* ZnTlCl₃ (0 0 1) surface in #12, 9.7 Å thin film: PBEsol valence band maximum below the vacuum level 6.96 eV
* Ga2AlNP2 in I-4m2, (100) surface, 5.5 Å film: r2SCAN+D3(BJ) valence band maximum below the vacuum level 5.26 eV
* yttrium iodide (YI₃) in #148, freestanding sheet, 2-layer slab: HSE06+D3 valence band maximum below the vacuum level 7.23 eV
* CdAg₂SiS₃Se (0 1 0) surface in #8, 7.8 Å thin film: r2SCAN valence band maximum below the vacuum level 6.22 eV